r2SCAN meta-GGA gives Mg$_{3}$IrSi$_{3}$ in C2/m a mean Bader effective charge Q$_{B}$ of Mg of 1.61 e, a mean Bader effective charge Q$_{B}$ of Ir of -2.60 e and a mean Bader effective charge Q$_{B}$ of Si of -0.74 e.

r2SCAN meta-GGA predicts that Ti$_{3}$Pt$_{4}$Zn$_{2}$ in C2/m has a mean Bader effective charge Q$_{B}$ of Ti of 1.60 e, a mean Bader effective charge Q$_{B}$ of Pt of -1.31 e and a mean Bader effective charge Q$_{B}$ of Zn of 0.22 e.

r2SCAN meta-GGA predicts that Cs$_{2}$Ge$_{4}$O$_{9}$ in P6$_{3}$/m has a mean Bader effective charge Q$_{B}$ of Cs of 0.88 e, a mean Bader effective charge Q$_{B}$ of Ge of 2.52 e and a mean Bader effective charge Q$_{B}$ of O of -1.32 e.

r2SCAN meta-GGA predicts that BiCu$_{3}$Se$_{3}$ in R$\bar{3}$ has a mean Bader effective charge Q$_{B}$ of Bi of 1.06 e, a mean Bader effective charge Q$_{B}$ of Cu of 0.38 e and a mean Bader effective charge Q$_{B}$ of Se of -0.74 e.

r2SCAN meta-GGA predicts that LiAuCm$_{4}$O$_{8}$ in Cmmm has a mean Bader effective charge Q$_{B}$ of Li of 0.90 e, a mean Bader effective charge Q$_{B}$ of Au of 0.99 e, an average Bader charge of Cm of 2.09 e and a mean Bader effective charge Q$_{B}$ of O of -1.28 e.

r2SCAN meta-GGA predicts that Ru$_{5}$IrGa$_{6}$ in Immm has a mean Bader effective charge Q$_{B}$ of Ru of -0.55 e, a mean Bader effective charge Q$_{B}$ of Ir of -1.02 e and a mean Bader effective charge Q$_{B}$ of Ga of 0.63 e.

r2SCAN meta-GGA gives CaLaIrCu in Amm2 a mean Bader effective charge Q$_{B}$ of Ca of 1.33 e, a mean Bader effective charge Q$_{B}$ of La of 1.28 e, a mean Bader effective charge Q$_{B}$ of Ir of -1.78 e and a mean Bader effective charge Q$_{B}$ of Cu of -0.83 e.

r2SCAN meta-GGA gives Nb12Zn3Al in Pmmm a mean Bader effective charge Q$_{B}$ of Nb of 0.21 e, a mean Bader effective charge Q$_{B}$ of Zn of -0.78 e and a mean Bader effective charge Q$_{B}$ of Al of -0.19 e.

r2SCAN meta-GGA gives TiSiAs in P4/nmm a mean Bader effective charge Q$_{B}$ of Ti of 1.40 e, a mean Bader effective charge Q$_{B}$ of Si of -0.52 e and a mean Bader effective charge Q$_{B}$ of As of -0.88 e.

r2SCAN meta-GGA predicts that Rh8SnSb2 in Immm has a mean Bader effective charge Q$_{B}$ of Rh of -0.26 e, a mean Bader effective charge Q$_{B}$ of Sn of 0.90 e and a mean Bader effective charge Q$_{B}$ of Sb of 0.59 e.

r2SCAN meta-GGA gives CrNi14Cu in P4/mmm a mean Bader effective charge Q$_{B}$ of Cr of 0.83 e, a mean Bader effective charge Q$_{B}$ of Ni of -0.06 e and a mean Bader effective charge Q$_{B}$ of Cu of 0.06 e.

r²SCAN+rVV10 predicts that NbV$_{2}$Se$_{2}$S$_{4}$ in P3m1 has a mean Bader effective charge Q$_{B}$ of Nb of 1.45 e, a mean Bader effective charge Q$_{B}$ of V of 1.54 e, a mean Bader effective charge Q$_{B}$ of Se of -0.71 e and a mean Bader effective charge Q$_{B}$ of S of -0.78 e.

r2SCAN meta-GGA predicts that Ca2Pd2P in C2/c has a mean Bader effective charge Q$_{B}$ of Ca of 1.37 e, a mean Bader effective charge Q$_{B}$ of Pd of -0.87 e and a mean Bader effective charge Q$_{B}$ of P of -1.00 e.

r²SCAN+rVV10 predicts that Pd(SO$_{4}$)$_{2}$ in C2/m has a mean Bader effective charge Q$_{B}$ of Pd of 1.55 e, a mean Bader effective charge Q$_{B}$ of S of 3.97 e and a mean Bader effective charge Q$_{B}$ of O of -1.19 e.

r2SCAN meta-GGA predicts that Mg$_{2}$(BO$_{3}$)F in R$\bar{3}$c has a mean Bader effective charge Q$_{B}$ of Mg of 1.76 e, a mean Bader effective charge Q$_{B}$ of B of 2.42 e, a mean Bader effective charge Q$_{B}$ of O of -1.68 e and a mean Bader effective charge Q$_{B}$ of F of -0.91 e.

r²SCAN+U predicts that RbNa$_{2}$TiF$_{6}$ in Pnnm has a mean Bader effective charge Q$_{B}$ of Rb of 0.91 e, a mean Bader effective charge Q$_{B}$ of Na of 0.91 e, a mean Bader effective charge Q$_{B}$ of Ti of 2.20 e and a mean Bader effective charge Q$_{B}$ of F of -0.82 e.